Simulation summary

clean Si-Co-Si trilayer-terminated CoSi2(111), C atom (in CH3Al; bonded to 3 H and Al) of reacted AlHMe2 (split into CH3Al (on Co and Si), H (on Co and Si) and CH3 (on Si)), at a coverage of 0.91/nm² by RPBE ΔSCF on r2SCAN+rVV10 geometries (remark: its lab check passed, but had no case like this; other products may be lower) -> carbon 1s electron binding energy below the Fermi level after calibration against a single experimental peak 283.18 eV
a-Si3N4 with 4.3 NH2 sites and 4.3 NH sites per nm² of surface, C atom (in C6MoO6; bonded to O and Mo, and to N of the surface) of reacted Mo(CO)6 (turned into C6H2MoNO6 (with NH2 from the slab, on Si)), at a coverage of 0.86/nm² by r2SCAN ΔSCF on r2SCAN+rVV10 geometries (remark: its lab check passed, but had no case like this; one small patch, and a learned potential made the glass; the surface is metastable, as it has a lower form; other products may be lower; less sure, as electrons probably drifted into a level that the hole pulls down) -> C 1s core-electron binding energy (CEBE) from the adsorbate-free substrate's vacuum level on a scale anchored to one measured line 291.02 eV